DFT results

At the DFT (r2SCAN) level, BaCu$_{8}$As$_{4}$ in I4/m, no. 87 shows a color coordinate L* of 72, a color coordinate a* of -2, a b* (CIELAB color) of -1 and a chroma in the CIE L*a*b* colour space of 2. At the r2SCAN+rVV10 level, Y3GeTe2 in C2/c shows an EFG V$_{zz}$ (Ge) of -1.95 ×10²¹ V/m², an asymmetry parameter of the electric field gradient at Ge of 0.13, a Ge quadrupolar coupling magnitude of 9.24 MHz and a highest Ge NQR frequency of 1.54 MHz. At the DFT (r2SCAN) level, Sc$_{2}$Ni$_{9}$Al in P4/mmm, no. 123 shows an electron occupation of the 3d subshell per scandium atom of 2.1, a normalized first moment of the occupied Sc 3d projected density of states about E$_{F}$ of -2.55 eV, an electron occupation of the 3d subshell per nickel atom of 8.9, a normalized first moment of the occupied Ni 3d projected density of states about E$_{F}$ of -1.94 eV, an electron occupation of the 3p subshell per aluminum atom of 2.5 and a normalized first moment of the occupied Al 3p projected density of states about E$_{F}$ of -4.26 eV. At the DFT (r2SCAN) level, Sr$_{2}$Pt$_{3}$InGa$_{4}$ in P$\bar{4}$m2, no. 115 shows a Fermi-level DOS including spin-orbit effects of 0.45 per eV per atom. At the DFT (r2SCAN) level, CaTiRh in P4/nmm shows a product of resistivity and electron mean free path along the least favourable axis of 34.2 ×10⁻¹⁶ Ω m². At the DFT (r2SCAN) level, La2PdCu3 in Fmmm shows a color coordinate L* of 73, a color coordinate a* of 5, a b* (CIELAB color) of -5 and a chroma in the CIE L*a*b* colour space of 7. According to DFT (r2SCAN), Mn2Pd2Au3 in C2/m has a bulk modulus B$_{0}$ of 145 GPa. At the DFT (r2SCAN) level, NiPt in C2/m shows a shortest Ni–Ni distance of 2.57 Å and a NN Ni–Pt separation of 2.58 Å.